First-principles data

Task: estimate the HSE06 result for a (110) film of Rh4Pt5 (about 12 Å thick ({100} on the underlying cubic axes), with Ni for the outermost Pt).
Answer: calculated band gap 0.0 eV